DFT results

Task: estimate the r²SCAN result for an O atom (bonded to 1 In and 2 Ga; 2.85 Å from the defect) at interstitial H (charge -1; as H on metal; nearest metals In at 1.8 Å, In at 2.0 Å, Ga at 3.0 Å, Ga at 3.0 Å and In at 3.1 Å) in InGaZnO$_4$ with an amorphous structure (remark: such values missed their lab check; a learned potential made the glass; usually not the lowest form at this charge; includes a lasting rearrangement of the glass).
Answer: quadrupole coupling C_Q of ¹⁷O 5.31 MHz and field-gradient asymmetry η 0.48